{"formula": "Au3Cu", "sg": "#139", "case": "ε_biax = -2.4% in the (100) plane", "xc": "PBEsol", "remark": "without LO-TO splitting", "highest Γ-point phonon frequency [cm⁻¹]": 174}